Formula  Symmetry  Functional  Density of states within about 0.4 eV of the Fermi energy [states/eV per atom]
ZrTi4N5  C2/m  DFT-PBEsol  0.405